Computed values

At the r2SCAN+rVV10 level, MoTaS$_{2}$Se$_{2}$ (space group P3m1) shows a DOS within ~0.2 eV of E$_{F}$ of 0.412 states/eV per atom.